First-principles data

## rutile IrO$_2$, neutral O vacancy (VO), 24-site supercell, μ_Ir at the Ir-rich limit
GGA-PBEsol results
defect formation energy: 2.3 eV

## HfNbAu [P4/nmm], neutral Hf-on-Nb antisite, 24-atom cell, from the pure elements
r²SCAN results
defect formation energy: 0.2 eV

## Zr2Ti3NbN6 [Pmm2], neutral N vacancy (site 6 of 6), 48-atom cell, from the pure elements
PET-OMAD-S (machine-learned potential) results
defect formation energy: 2.2 eV

## TiMoN$_2$ [P6$_3$/mmc, #194], neutral Mo vacancy (VMo), 32-atom supercell, referenced to the pure elements
GGA-PBEsol results
defect formation energy: 3.1 eV